{"compound": "monoclinic CuMnO2", "method": "r2SCAN", "G [GPa]": 45, "E [GPa]": 121}
{"compound": "V2RhSb3", "space_group": "R-3c", "method": "r2SCAN", "G [GPa]": 37, "E [GPa]": 98}
{"compound": "D019 YAl3", "space_group": "P6_3/mmc", "method": "r2SCAN", "G [GPa]": 45, "E [GPa]": 112}
{"compound": "LiF", "space_group": "Fm-3m", "lab value": "shear modulus = 48.9 GPa (298 K, Hill average of single-crystal elastic constants, ultrasonic), Young's modulus = 91 GPa", "method": "PBE", "G [GPa]": 46, "E [GPa]": 113}
{"compound": "Zr3Bi", "space_group": "I-4", "method": "PBE", "G [GPa]": 36, "E [GPa]": 97}
{"compound": "WCoSi", "space_group": "Pnma", "system": "no spin", "method": "r2SCAN", "G [GPa]": 138, "E [GPa]": 355}
{"compound": "Gd2O2Se", "space_group": "P-3m1", "method": "r2SCAN", "G [GPa]": 63, "E [GPa]": 159}
{"compound": "NaEuW2O6", "space_group": "Imm2", "method": "r2SCAN", "G [GPa]": 85, "E [GPa]": 219}
{"compound": "Cs2GeTeO6", "space_group": "P-31c", "method": "r2SCAN+rVV10", "G [GPa]": 22.2, "E [GPa]": 54.6}
{"compound": "VMoO5F", "space_group": "Pm", "method": "r2SCAN+rVV10", "G [GPa]": 38, "E [GPa]": 91}
{"compound": "LuZnSn2", "space_group": "P4/nmm", "method": "r2SCAN", "G [GPa]": 32, "E [GPa]": 82}
{"compound": "CaY2C", "space_group": "P-3m1", "system": "no spin", "method": "r2SCAN", "G [GPa]": 21, "E [GPa]": 55}